r2SCAN meta-GGA predicts that an O atom (bonded to 2 In and 1 Zn; 2.80 Å from the defect) at interstitial H (charge -1; as a hydroxyl; nearest metals Ga at 2.2 Å, Zn at 2.4 Å, In at 2.7 Å, Ga at 2.8 Å and Zn at 2.9 Å) in low-density a-InGaZnO$_4$ (ρ = 5.53 g/cm³) (remark: such values missed their lab check; a learned potential made the glass; metals trap two of the electrons, and in HSE06 such forms are almost never as stable as charge +1; includes a lasting rearrangement of the glass) has a ¹⁷O C_Q of 4.43 MHz and an electric field gradient asymmetry parameter of 0.11.

LAK on r2SCAN geometries predicts that an O atom (bonded to 2 In and 1 Ga; 3.43 Å from the defect) at an O vacancy (charge +2; the missing O was bonded to 4 In; nearest metals In at 2.1 Å, In at 2.2 Å, In at 2.5 Å, In at 2.7 Å and Ga at 3.7 Å) in amorphous In-Ga-O with In:Ga = 1:1 (remark: such values missed their lab check; a learned potential made the glass) has a ¹⁷O C_Q of 4.35 MHz.

LAK on r2SCAN geometries predicts that an O atom (bonded to 2 In and 1 Ga; to 3 In and 1 Ga without the defect; 3.08 Å from the defect) at an O vacancy holding one H (charge +1; as H on metal; the missing O was bonded to 3 In and 1 Zn; nearest metals In at 2.1 Å, In at 2.2 Å, Zn at 2.4 Å, In at 2.8 Å and In at 3.4 Å) in non-crystalline In–Ga–Zn oxide with [In]:[Ga]:[Zn] = 10:1:1 (remark: such values missed their lab check; a learned potential made the glass) has a ¹⁷O C_Q of 4.11 MHz.

HSE06 on r2SCAN geometries gives an O atom (bonded to 3 In and 1 Ga at 1.97 to 2.30 Å) in non-crystalline In–Ga–Zn oxide with [In]:[Ga]:[Zn] = 2:1:1 (defect-free, quenched sample 1) (remark: such values missed their lab check; a learned potential made the glass) a ¹⁷O C_Q of 2.49 MHz.

LAK on r2SCAN geometries predicts that an O atom (bonded to 2 In and 1 Zn; 3.75 Å from the defect) at interstitial H (charge -1; as a hydroxyl; nearest metals Zn at 2.4 Å, Zn at 2.4 Å, Zn at 2.5 Å, In at 2.7 Å and In at 3.0 Å) in amorphous In-Zn oxide (In:Zn = 1:1) (remark: such values missed their lab check; a learned potential made the glass; it may ionize in a larger cell; metals trap two of the electrons, and in HSE06 such forms are almost never as stable as charge +1) has a ¹⁷O C_Q of 4.66 MHz.

LAK on r2SCAN geometries predicts that an O atom (of a hydroxyl; neighbours In at 2.17 Å (which has 5 O), In at 2.32 Å (6 O), In at 2.37 Å (6 O); H at 0.978 Å; 0.98 Å from the defect) at interstitial H (charge -1; as a hydroxyl; nearest metals In at 2.6 Å, In at 2.7 Å, In at 2.8 Å, In at 2.9 Å and In at 3.1 Å) in amorphous In-Ga-O with In:Ga = 3:1 (remark: such values missed their lab check; a learned potential made the glass; it may ionize in a larger cell; metals trap two of the electrons, and in HSE06 such forms are almost never as stable as charge +1) has a ¹⁷O C_Q of -5.20 MHz and an electric field gradient asymmetry parameter of 0.26.

HSE06 on r2SCAN geometries predicts that an O atom (bonded to 1 Ga and 3 Zn; 3.90 Å from the defect) at an O vacancy (charge +2; the missing O was bonded to 1 In and 2 Ga; nearest metals In at 1.8 Å, Ga at 2.1 Å, Ga at 2.9 Å, Zn at 3.2 Å and Ga at 3.3 Å) in non-crystalline In–Ga–Zn oxide with [In]:[Ga]:[Zn] = 1:2:1 (remark: such values missed their lab check; a learned potential made the glass) has a ¹⁷O C_Q of -4.09 MHz.

HSE06 on r2SCAN geometries gives an O atom (bonded to 2 In and 1 Ga at 1.94 to 2.16 Å) in amorphous In-Ga-O with In:Ga = 2:1 (defect-free, quenched sample 1) (remark: such values missed their lab check; a learned potential made the glass) a ¹⁷O C_Q of 4.74 MHz.

r2SCAN meta-GGA predicts that an O atom (bonded to 2 In and 2 Zn; 3.08 Å from the defect) at interstitial H (charge -1; as H on metal; nearest metals In at 1.9 Å, Zn at 1.9 Å, Zn at 3.0 Å, In at 3.1 Å and In at 3.3 Å) in amorphous In-Ga-Zn oxide (In:Ga:Zn = 5:1:6) (remark: such values missed their lab check; a learned potential made the glass; usually not the lowest form at this charge) has a ¹⁷O C_Q of 2.98 MHz and an electric field gradient asymmetry parameter of 0.84.

r2SCAN meta-GGA predicts that an O atom (bonded to 3 In and 1 Ga; 2.76 Å from the defect) at interstitial H (charge +1; as a hydroxyl; nearest metals Ga at 2.4 Å, Ga at 2.4 Å, In at 2.9 Å, In at 3.1 Å and Ga at 3.1 Å) in non-crystalline In–Ga–Zn oxide with [In]:[Ga]:[Zn] = 2:2:1 (remark: such values missed their lab check; a learned potential made the glass) has a ¹⁷O C_Q of 2.77 MHz and an electric field gradient asymmetry parameter of 0.61.

HSE06 on r2SCAN geometries gives an O atom (bonded to 3 In at 2.08 to 2.15 Å) in non-crystalline In–Ga–Zn oxide with [In]:[Ga]:[Zn] = 4:2:3 (defect-free, quenched sample 2) (remark: such values missed their lab check; a learned potential made the glass) a ¹⁷O C_Q of 5.65 MHz.

r2SCAN with semicore states predicts that an O atom (bonded to 2 In and 1 Ga at 1.84 to 2.19 Å) in amorphous In-Ga-Zn oxide (In:Ga:Zn = 1:3:2) (defect-free, quenched sample 4) (remark: such values missed their lab check; a learned potential made the glass) has a ¹⁷O C_Q of 5.02 MHz.

HSE06 on r2SCAN geometries predicts that an O atom (bonded to 3 In and 1 Zn; 3.30 Å from the defect) at interstitial H (charge -1; as a hydroxyl; nearest metals In at 2.5 Å, Zn at 2.6 Å, In at 2.7 Å, In at 2.9 Å and In at 2.9 Å) in amorphous In-Zn-O with In:Zn = 2:1 (remark: such values missed their lab check; a learned potential made the glass; it may ionize in a larger cell; metals trap two of the electrons, and in HSE06 such forms are almost never as stable as charge +1; includes a lasting rearrangement of the glass) has a ¹⁷O C_Q of 2.52 MHz.

r2SCAN meta-GGA predicts that an O atom (bonded to 3 In and 1 Ga; 3.24 Å from the defect) at interstitial H (charge -1; as a hydroxyl; nearest metals In at 2.4 Å, In at 2.5 Å, In at 2.9 Å, Ga at 2.9 Å and Ga at 3.3 Å) in non-crystalline In–Ga–Zn oxide with [In]:[Ga]:[Zn] = 3:1:1 (remark: such values missed their lab check; a learned potential made the glass; metals trap two of the electrons, and in HSE06 such forms are almost never as stable as charge +1) has a ¹⁷O C_Q of 2.98 MHz and an electric field gradient asymmetry parameter of 0.32.

LAK on r2SCAN geometries gives an O atom (bonded to 1 Ga and 2 Zn; 2.69 Å from the defect) at an O vacancy holding one H (charge +1; as H on metal; the missing O was bonded to 1 Ga and 2 Zn; nearest metals Ga at 1.8 Å, Zn at 1.9 Å, Zn at 2.3 Å, Zn at 2.6 Å and Ga at 3.3 Å) in non-crystalline In–Ga–Zn oxide with [In]:[Ga]:[Zn] = 1:3:6 (remark: such values missed their lab check; a learned potential made the glass) a ¹⁷O C_Q of 3.58 MHz.

LAK on r2SCAN geometries predicts that an O atom (bonded to 4 Zn; 2.07 Å from the defect) at an O vacancy holding two H (charge +2; as one H on metal and a hydroxyl; the missing O was bonded to 4 Zn; nearest metals Zn at 2.1 Å, Zn at 2.2 Å, Zn at 2.3 Å, Zn at 2.8 Å and Zn at 3.7 Å) in amorphous Ga-Zn-O with Ga:Zn = 1:5 (remark: such values missed their lab check; a learned potential made the glass) has a ¹⁷O C_Q of -3.39 MHz.